First-principles data

r2SCAN meta-GGA gives a cubic Zn2Ti3N(210) slab in P4132, no. 213 an electron work function of 3.7 eV.